Computed values

Task: estimate the transition-state theory on optB88-vdW//r2SCAN+rVV10 (no better than guessing on published processes) result for the initial uptake of pentakis(dimethylamido)tantalum with no inhibitor on clean Ru(0001) vs. amorphous SiO2 with 4.1 OH/nm² (precursor partial pressure 10 Pa) (remark: r2SCAN+rVV10 missed its lab check on sticking probabilities; first steps on ideal surfaces, not a film's selectivity; one patch of a glass that a learned potential made; the slab has a lower form; this approach missed its lab check on selectivity; uptake on Ru(0001) may be too high).
Answer: lg of the substrate-to-substrate uptake rate ratio, Ru(0001) divided by SiO2, T = 150 °C 0.0, lg of the substrate-to-substrate uptake rate ratio, Ru(0001) divided by SiO2, T = 250 °C 0.0 and lg of the substrate-to-substrate uptake rate ratio, Ru(0001) divided by SiO2, T = 350 °C 0.0

Task: estimate the DD-PBE0 on HSE06 geometries result for a lattice vacancy in germanium-I (at the measured lattice, charge -2, spin 1, about C3v symmetry, nucleus: Ge with 4 Ge at 2.45 to 2.46 Å, 4.27 Å from the atom with the most spin, mean of 3 alike) (remark: the ground state is unsure; probably depends on the cell's size; sensitive to the k-mesh; the isotropic part lacks core polarization).
Answer: isotropic ⁷³Ge hyperfine constant -2.45 MHz and anisotropic ⁷³Ge hyperfine coupling constant b (A∥ = a + 2b) -0.67 MHz

Task: estimate the transition-state theory on PBEsol with r2SCAN+rVV10's prefactor result for an Mo adatom at a close-packed step on Mo(110) with Ta at alternate step-edge sites (remark: the same calculation in r2SCAN+rVV10 missed its lab check on barriers; the added element's arrangement is assumed).
Answer: terrace hopping rate per path at 25 °C 1.4 s⁻¹, terrace hopping rate per path at 100 °C 400 s⁻¹, terrace hopping rate per path at 250 °C 240000 s⁻¹ and terrace hopping rate per path at 400 °C 8.5e+06 s⁻¹

Task: estimate the scalar-relativistic CCSD(T) result for an isolated pair of neutral In and Cs atoms (lowest electronic state found, relative to the separate atoms) (remark: not checked against measurements).
Answer: interaction energy at a separation of 1.6 Å 32.70 eV, interaction energy at a separation of 1.8 Å 16.92 eV, interaction energy at a separation of 2 Å 8.837 eV, interaction energy at a separation of 2.2 Å 4.567 eV, interaction energy at a separation of 2.4 Å 2.247 eV and interaction energy at a separation of 2.6 Å 0.968 eV

Task: estimate the ωB97X-D3(BJ) result for gaseous CFI3⁺ (doublet, rearranged, cation of: fluorotriiodomethane).
Answer: Hirshfeld charge of the carbon atom 0.00 e, Hirshfeld charge of the fluorine atom -0.02 e, least positive Hirshfeld charge at a single I center 0.21 e, highest Hirshfeld charge on any I atom 0.40 e, Hirshfeld spin population ρ_spin(C) 0.02 and Hirshfeld spin population ρ_spin(F) 0.00

Q: What does a collision-limit estimate on ωB97M(2)//PBE0-D3(BJ) give for the gas-phase reaction InHBr2 → InHBr + Br (remark: not checked against measurements)?
A: The log10 of the upper limit to the high-pressure-limit rate constant (s⁻¹) at 200 °C is -20.2, the log10 of the upper limit to the high-pressure-limit rate constant (s⁻¹) at 300 °C is -13.8 and the log10 of the upper limit to the high-pressure-limit rate constant (s⁻¹) at 400 °C is -9.2.

Task: estimate the r2SCAN+rVV10 result for SiH2Cl2 adsorbed on hydroxylated bixbyite In2O3(111), with 3.4 bridging OH per nm² (coverage 0.56 per nm², intact) (remark: a bond of the surface opens).
Answer: Bader charge on the adsorbate (net, positive for electron loss) 0.11 e and ΔE_vac on adsorption 0.80 eV

Task: estimate the B3LYP-D4/C-PCM result for the first intermediate in the aqueous cleavage of the Si-F bond of Si(OH)F2-F by water (3 further explicit waters, in pure water, associative path; at this point: adduct).
Answer: distance between the central Si and the leaving F 1.691 angstrom